With r2SCAN+rVV10, we obtain for a free-standing (101) film of 6 cation layers cut from tetragonal (P42/nmc) ZrO2 (indexed on a 3.6 × 3.6 × 5.2 Å cell, bare, doped with 2 Al for Zr and 1 O vacancy per 45 Å² cell, dopants in the middle layers) (remark: not checked against measurements; the doped film is only metastable) an average bond-vector distortion on doping, cation layer 1 from the surface, two-face average of 0.14 Å, an average bond-vector distortion on doping, cation layer 2 from the surface, two-face average of 0.17 Å and an average bond-vector distortion on doping, cation layer 3 from the surface, two-face average of 0.45 Å.

Calculations on a substrate-free ZrO₂ film with a thickness of 6 cation layers, cut parallel to the (001) plane of the polar Pca21 crystal (polarization along c, 1×2 surface cell, positive and negative polar surfaces bearing 2 OH⁻ and 2 H⁺ respectively, La-doped (2 on Zr sites, with 1 O vacancy, per 53 Å² cell), dopants in the surface cation layer on the negative side) with r2SCAN+rVV10 (remark: not checked against measurements) yield a mean change on doping in the bond vectors of cation layer 1, counted from the polarization's positive face of 0.01 Å, a mean change on doping in the bond vectors of cation layer 2, counted from the polarization's positive face of 0.02 Å, a mean change on doping in the bond vectors of cation layer 3, counted from the polarization's positive face of 0.04 Å, a mean change on doping in the bond vectors of cation layer 4, counted from the polarization's positive face of 0.18 Å, a mean change on doping in the bond vectors of cation layer 5, counted from the polarization's positive face of 0.45 Å and a mean change on doping in the bond vectors of cation layer 6, counted from the polarization's positive face of 0.96 Å.

With r2SCAN+rVV10, we obtain for a substrate-free HfO₂ film with a thickness of 6 cation layers, cut parallel to the (100) plane of the polar Pca21 crystal (polar axis c, 1×2 cell, bare, doped with 1 N for O and 1 F for O per 51 Å² cell, dopants in the outermost cation layer) (remark: not checked against measurements) a mean bond-vector displacement upon doping in cation plane 1 from the face nearest the dopants of 0.13 Å, a mean bond-vector displacement upon doping in cation plane 2 from the face nearest the dopants of 0.08 Å, a mean bond-vector displacement upon doping in cation plane 3 from the face nearest the dopants of 0.03 Å, a mean bond-vector displacement upon doping in cation plane 4 from the face nearest the dopants of 0.01 Å, a mean bond-vector displacement upon doping in cation plane 5 from the face nearest the dopants of 0.00 Å and a mean bond-vector displacement upon doping in cation plane 6 from the face nearest the dopants of 0.00 Å.

Calculations on anatase TiO₂ (101) (bulk I41/amd, free-standing slab, 6 cation layers) (2×1 cell with bare faces: 2 Nd substituted for Ti, 1 V_O, 39 Å² cell, dopant layer = 2nd cation layer from the surface) with r2SCAN+rVV10 (remark: not checked against measurements; includes a move of the O vacancy to the surface) yield a mean bond-vector displacement upon doping in cation plane 1 from the face nearest the dopants of 0.15 Å, a mean bond-vector displacement upon doping in cation plane 2 from the face nearest the dopants of 1.12 Å, a mean bond-vector displacement upon doping in cation plane 3 from the face nearest the dopants of 0.28 Å, a mean bond-vector displacement upon doping in cation plane 4 from the face nearest the dopants of 0.08 Å, a mean bond-vector displacement upon doping in cation plane 5 from the face nearest the dopants of 0.03 Å and a mean bond-vector displacement upon doping in cation plane 6 from the face nearest the dopants of 0.01 Å.

With r2SCAN+rVV10, we obtain for a substrate-free Hf₀.₅Zr₀.₅O₂ film with a thickness of 6 cation layers, cut parallel to the (111) plane of the polar Pca21 crystal (polar axis c, Hf and Zr in alternate planes, with 1 × (OH⁻ added on the positive face and H⁺ added on the negative face), doped with 1 La for Hf and 1 interstitial H per 45 Å² cell, dopants in the middle layers) (remark: not checked against measurements) a mean change on doping in the bond vectors of cation layer 1, counted from the polarization's positive face of 0.01 Å, a mean change on doping in the bond vectors of cation layer 2, counted from the polarization's positive face of 0.02 Å, a mean change on doping in the bond vectors of cation layer 3, counted from the polarization's positive face of 0.10 Å, a mean change on doping in the bond vectors of cation layer 4, counted from the polarization's positive face of 0.22 Å, a mean change on doping in the bond vectors of cation layer 5, counted from the polarization's positive face of 0.07 Å and a mean change on doping in the bond vectors of cation layer 6, counted from the polarization's positive face of 0.02 Å.

With r2SCAN+rVV10, we obtain for an m-ZrO₂ (-111) slab in vacuum (P21/c, 6 cation layers) (clean surfaces, 2 Sm substituting for Zr and 1 O vacancy per 44 Å² cell, dopants in the central layers) (remark: not checked against measurements) an average bond-vector distortion on doping, cation layer 1 from the surface, two-face average of 0.10 Å, an average bond-vector distortion on doping, cation layer 2 from the surface, two-face average of 0.14 Å and an average bond-vector distortion on doping, cation layer 3 from the surface, two-face average of 0.30 Å.

With r2SCAN+rVV10, we obtain for an m-Hf₀.₅Zr₀.₅O₂ (-111) slab in vacuum (P21/c, 6 cation layers) (Hf and Zr in alternate planes, with 2 H2O taken up on each face, doped with 1 Sr for Hf and 1 O vacancy per 44 Å² cell, dopants in the outermost cation layer at the face with the higher vacuum level before doping) (remark: not checked against measurements; sensitive to the arrangement of H) a layer-resolved mean bond-vector change on doping, cation layer 1 from the higher-E_vac face of the pristine film of 0.50 Å, a layer-resolved mean bond-vector change on doping, cation layer 2 from the higher-E_vac face of the pristine film of 0.11 Å, a layer-resolved mean bond-vector change on doping, cation layer 3 from the higher-E_vac face of the pristine film of 0.04 Å, a layer-resolved mean bond-vector change on doping, cation layer 4 from the higher-E_vac face of the pristine film of 0.01 Å, a layer-resolved mean bond-vector change on doping, cation layer 5 from the higher-E_vac face of the pristine film of 0.01 Å and a layer-resolved mean bond-vector change on doping, cation layer 6 from the higher-E_vac face of the pristine film of 0.01 Å.

With r2SCAN+rVV10, we obtain for anatase TiO₂ (101) (bulk I41/amd, free-standing slab, 6 cation layers) (bare 2×1 supercell of 39 Å² with 1 Si substituting for Ti, dopants in cation layer 2 from the surface) (remark: not checked against measurements) a mean bond-vector displacement upon doping in cation plane 1 from the face nearest the dopants of 0.06 Å, a mean bond-vector displacement upon doping in cation plane 2 from the face nearest the dopants of 0.11 Å, a mean bond-vector displacement upon doping in cation plane 3 from the face nearest the dopants of 0.05 Å, a mean bond-vector displacement upon doping in cation plane 4 from the face nearest the dopants of 0.02 Å, a mean bond-vector displacement upon doping in cation plane 5 from the face nearest the dopants of 0.01 Å and a mean bond-vector displacement upon doping in cation plane 6 from the face nearest the dopants of 0.01 Å.

With r2SCAN+rVV10, we obtain for a substrate-free HfO₂ film with a thickness of 6 cation layers, cut parallel to the (001) plane of the polar Pca21 crystal (c polar, 52 Å² 1×2 cell, 2 × (OH⁻ on the P+ surface, H⁺ on the P− surface), 2 Sc replacing Hf in the outermost cation layer at P+, 1 oxygen vacancy per cell) (remark: not checked against measurements) a mean change on doping in the bond vectors of cation layer 1, counted from the polarization's positive face of 0.41 Å, a mean change on doping in the bond vectors of cation layer 2, counted from the polarization's positive face of 0.18 Å, a mean change on doping in the bond vectors of cation layer 3, counted from the polarization's positive face of 0.04 Å, a mean change on doping in the bond vectors of cation layer 4, counted from the polarization's positive face of 0.01 Å, a mean change on doping in the bond vectors of cation layer 5, counted from the polarization's positive face of 0.01 Å and a mean change on doping in the bond vectors of cation layer 6, counted from the polarization's positive face of 0.00 Å.

With r2SCAN+rVV10, we obtain for an m-ZrO₂ (001) slab in vacuum (P21/c, 6 cation layers) (unpassivated slab, 2×1 in-plane supercell, 1 Si in place of Zr per 54 Å², dopants in the outermost cation plane) (remark: not checked against measurements) a mean bond-vector displacement upon doping in cation plane 1 from the face nearest the dopants of 0.41 Å, a mean bond-vector displacement upon doping in cation plane 2 from the face nearest the dopants of 0.21 Å, a mean bond-vector displacement upon doping in cation plane 3 from the face nearest the dopants of 0.07 Å, a mean bond-vector displacement upon doping in cation plane 4 from the face nearest the dopants of 0.03 Å, a mean bond-vector displacement upon doping in cation plane 5 from the face nearest the dopants of 0.02 Å and a mean bond-vector displacement upon doping in cation plane 6 from the face nearest the dopants of 0.02 Å.

Calculations on a substrate-free HfO₂ film with a thickness of 6 cation layers, cut parallel to the (111) plane of the polar Pca21 crystal (polarization along the c axis, 1×2 cell, 2 added OH⁻ ions on the positive face and 2 added H⁺ ions on the negative face, 1 Si_Hf in the 90 Å² cell, dopants in the middle layers) with r2SCAN+rVV10 (remark: not checked against measurements) yield a mean change on doping in the bond vectors of cation layer 1, counted from the polarization's positive face of 0.03 Å, a mean change on doping in the bond vectors of cation layer 2, counted from the polarization's positive face of 0.06 Å, a mean change on doping in the bond vectors of cation layer 3, counted from the polarization's positive face of 0.16 Å, a mean change on doping in the bond vectors of cation layer 4, counted from the polarization's positive face of 0.06 Å, a mean change on doping in the bond vectors of cation layer 5, counted from the polarization's positive face of 0.02 Å and a mean change on doping in the bond vectors of cation layer 6, counted from the polarization's positive face of 0.01 Å.

With r2SCAN+rVV10, we obtain for an unsupported (0001) nanosheet of 7 cation layers taken from the wurtzite polymorph of GaN (P6_3mc) (2×2 cell, 3 OH⁻ on the positive face and 3 H⁺ on the negative face, 1 Al substituting Ga per 35 Å² cell, dopants in the outermost cation layer of the negative face) (remark: not checked against measurements) a mean change on doping in the bond vectors of cation layer 1, counted from the polarization's positive face of 0.00 Å, a mean change on doping in the bond vectors of cation layer 2, counted from the polarization's positive face of 0.00 Å, a mean change on doping in the bond vectors of cation layer 3, counted from the polarization's positive face of 0.00 Å, a mean change on doping in the bond vectors of cation layer 4, counted from the polarization's positive face of 0.00 Å, a mean change on doping in the bond vectors of cation layer 5, counted from the polarization's positive face of 0.00 Å and a mean change on doping in the bond vectors of cation layer 6, counted from the polarization's positive face of 0.01 Å.

Calculations on an unsupported 6-cation-layer HfO₂ (101) slab cleaved from the tetragonal P42/nmc phase (bare surfaces, (hkl) referred to 3.6 × 3.6 × 5.2 Å, 1 Y-for-Hf substitution and 1 H interstitial per 45 Å² cell, dopants in the second cation layer) with r2SCAN+rVV10 (remark: not checked against measurements; the doped film is only metastable) yield a mean bond-vector displacement upon doping in cation plane 1 from the face nearest the dopants of 0.57 Å, a mean bond-vector displacement upon doping in cation plane 2 from the face nearest the dopants of 0.37 Å, a mean bond-vector displacement upon doping in cation plane 3 from the face nearest the dopants of 0.12 Å, a mean bond-vector displacement upon doping in cation plane 4 from the face nearest the dopants of 0.04 Å, a mean bond-vector displacement upon doping in cation plane 5 from the face nearest the dopants of 0.01 Å and a mean bond-vector displacement upon doping in cation plane 6 from the face nearest the dopants of 0.01 Å.

Calculations on an m-ZrO₂ (-111) slab in vacuum (P21/c, 6 cation layers) (with 2 H2O taken up on each face, doped with 1 Ge for Zr per 44 Å² cell, dopants in the second cation layer) with r2SCAN+rVV10 (remark: not checked against measurements) yield a mean bond-vector displacement upon doping in cation plane 1 from the face nearest the dopants of 0.13 Å, a mean bond-vector displacement upon doping in cation plane 2 from the face nearest the dopants of 0.24 Å, a mean bond-vector displacement upon doping in cation plane 3 from the face nearest the dopants of 0.10 Å, a mean bond-vector displacement upon doping in cation plane 4 from the face nearest the dopants of 0.03 Å, a mean bond-vector displacement upon doping in cation plane 5 from the face nearest the dopants of 0.02 Å and a mean bond-vector displacement upon doping in cation plane 6 from the face nearest the dopants of 0.01 Å.